Calculated properties

| compound | space group | case | theory | remark | result |
|---|---|---|---|---|---|
| MnCo3 | R-3m | (0001) surface, 3.9 Å film | HSE | - | DOS near E$_F$ (about ±0.2 eV) 0.197 states/eV per atom; near-E$_F$ spin polarization -0.38 %; maximum spin magnetic moment on a single atom 4.035 μB |
| La8Bi4SbTe3 | R-3m | neutral Bi vacancy (site 2 of 2), 32-atom cell, from the pure elements | r²SCAN | - | ΔE$_f$ 3.75 eV |
| rhombohedral Ta$_4$VCrC$_4$ | R$\bar{3}$m | - | TM | - | DOS near E$_F$ (about ±0.4 eV) 0.465 states/eV per atom; near-E$_F$ spin polarization 26.87 %; maximum spin magnetic moment on a single atom 1.920 μB |
| orthorhombic CdZn$_7$O$_8$ | Pmm2 | neutral missing Zn atom (site 4 of 4), supercell of 32 atoms | r²SCAN | doubtful: the moment doesn't fit the electron count, so bands are partly filled on this k-mesh | net μ$_{spin}$ per cell 1.868 μB; maximum spin magnetic moment on a single atom 0.366 μB |
| triclinic Pd$_2$Au$_4$InSn$_7$ | P1 | - | PET-OMAD-S (machine-learned potential) | - | arithmetic mean of the Voigt and Reuss shear moduli 17.96 GPa; polycrystalline Young's modulus (Hill) 49.90 GPa; frequency of the highest optical mode at Γ in the computed cell 186.3 cm⁻¹; Hill-averaged Poisson ratio 0.390; speed of sound (longitudinal, polycrystalline) 3.106 km/s; shear sound speed (polycrystalline) 1.321 km/s |
| LaO2 | Amm2 | (010) surface, 7.4 Å film | r²SCAN | - | calculated band gap 2.21 eV |
| trigonal YSc$_2$Al$_3$N$_6$ | P$\bar{3}$m1 | C on the N site (next to 6 Al), on 1 of 24 sublattice sites | r²SCAN | - | calculated max. energy gap near E$_F$ 0.318 eV; calculated occupied-unoccupied gap 0.318 eV |
| Mo2C | Pbcn | (110) surface, 7.4 Å film | r2SCAN+SOC | doubtful: it includes the strain energy of another functional's geometry | E$_{surf}$ 3.00 J m-2 |
| (100)-oriented monoclinic CoAg$_3$Cu$_2$ surface | C2/m | film 4.1 angstroms in thickness | PBEsol+SOC | - | calculated band gap 0.00 eV |
| V2Rh3 | Immm | (110) surface, 6.5 Å film | PET-OMAD-S (machine-learned potential) | - | E$_{surf}$ 2.26 J m-2 |
| (100)-oriented orthorhombic Ti$_5$Sn surface | Cmmm | film 8.0 angstroms in thickness | SOGGA | - | DOS near E$_F$ (about ±0.2 eV) 1.422 states/eV per atom |
| orthorhombic CaScCuS$_2$Te | Cmcm | Br on the Te site, on 1 of 6 sublattice sites | HSE | - | calculated max. energy gap near E$_F$ 0.963 eV; calculated occupied-unoccupied gap 0.000 eV |